Formula; Method; Remark; Result
delafossite PtCoO2(0001) on orthorhombic GeS(100); r2SCAN+rVV10 with HSE06 band edges; this method failed a lab check: a barrier's change between two metals on one substrate; "electron barrier 0.18 eV; hole barrier 1.50 eV"
cubic CdS(110)/C-type Lu2O3(110); r2SCAN+rVV10 with HSE06 band edges; -; "valence offset (film less substrate) 0.96 eV; conduction offset (film less substrate) -2.65 eV"
In2O3(110) (bixbyite type)/Ir(111) interface; r2SCAN+rVV10; -; spacing 1.77 Å
Ni(111) on TaN(11−20) (ε-TaN structure); r2SCAN+rVV10; -; "work of separation 2.95 J/m²; work of adhesion (at most twice the metal's surface energy) 2.95 J/m²; contact angle 79 degrees; spacing 1.85 Å"
orthorhombic NiSi(011) deposited on orthorhombic Sb2Se3(101); r2SCAN+rVV10; -; "shortest distance across 2.27 Å; interface dipole -0.32 eV"
1L-α-In2Se3 (octahedral In down) supported on NiAl(110); r2SCAN+rVV10 with HSE06 band edges; "the sheet didn't stay whole; this method failed a lab check: a barrier's change between two contacts, against spectra"; "electron barrier -0.136 eV; hole barrier 1.674 eV"
cubic ZnS(100) deposited on α-B6O(01-12); r2SCAN+rVV10; -; "work of separation 2.53 J/m²; shortest distance across 1.91 Å; interface dipole -1.06 eV"
bcc Li(100) on rock-salt CdO(100); r2SCAN+rVV10 with HSE06 band edges; this method failed a lab check: a barrier's change between two metals on one substrate; "electron barrier -1.27 eV; hole barrier 2.15 eV"
NiSi2 on an AlN(10-10) substrate; r2SCAN with HSE06 band edges; this method failed its lab check; "electron barrier 2.31 eV; hole barrier 3.30 eV"
BiScO3/KNbO3 heterojunction (substrate: SrZr0.25Sn0.75O3(001)); a dielectric-dependent hybrid + SOC; this method failed a lab check: barrier for electrons; electron barrier from the first layer into the second -1.033 eV
P6/mmm SrPd5(10-10) on P42/mnm TiO2(101); r2SCAN+rVV10; -; "shortest distance across 2.27 Å; interface dipole -1.77 eV"
tetragonal BaHI(001)/hexagonal BN(0001); r2SCAN+rVV10 with HSE06 band edges; -; "valence offset (film less substrate) 0.70 eV; conduction offset (film less substrate) -1.32 eV"
hexagonal Pd2Si(11-21) deposited on rhombohedral GeTe(11-20); r2SCAN+rVV10; this method failed a lab check: work of separation; work of separation 1.15 J/m²
Pm-3n V3Si(100) on I4/mmm CsAuCl3(001); r2SCAN+rVV10; this method failed a lab check: work of separation; work of separation 1.57 J/m²
orthorhombic perovskite-type LaGaO3(010)/Re(0001) interface; r2SCAN+rVV10; the interface didn't stay intact; spacing 1.44 Å
monoclinic La2Si2O7(001) deposited on tetragonal TiAl(001); r2SCAN+rVV10; this method missed its lab check; electronic permittivity of the film along the normal 3.27